First-principles data

BEEF-vdW gives a neutral Se vacancy in Cl2Co3O10Se4 (C2/m) (38 atoms per supercell, pure elements as reference) (remark: doubtful: it includes the strain energy of another functional's geometry) a formation energy of 2.5 eV.

optB86b-vdW gives a neutral Al vacancy (site 4 of 5) in NiAg4Al5 (Pm) (40-atom cell, from the pure elements) (remark: doubtful: it includes the strain energy of another functional's geometry) a formation energy of 0.5 eV.

r2SCAN+SOC gives a neutral vanadium vacancy (site 1 of 4) in RhV15 (Pm-3m) (32-atom host supercell, Rh-rich regime) a formation energy of 2.7 eV.

r²SCAN gives a neutral Ir vacancy (next to 12 Ir) in Ir3Ru (P4/mmm) (32-atom host supercell, Ir-rich regime) a formation energy of 1.6 eV.

DFT-LDA gives a neutral P interstitial in In5Ga2P6As (R3m) (42-atom cell, from the pure elements) (remark: doubtful: it includes the strain energy of another functional's geometry) a formation energy of 2.1 eV.

r²SCAN predicts that a neutral Se vacancy (site 1 of 2) in Cd5S2Se4Zn (P31m) (36 atoms per supercell, pure elements as reference) has a formation energy of 3.1 eV.

r²SCAN gives a neutral Hf vacancy in GeHfPt (P31m) (27 atoms per supercell, pure elements as reference) a formation energy of 2.3 eV.

r2SCAN+rVV10 gives neutral antisite Mo on the Ta sublattice in Mo2Se2TaTe4 (P3m1) (36 atoms per supercell, pure elements as reference) a formation energy of 0.7 eV.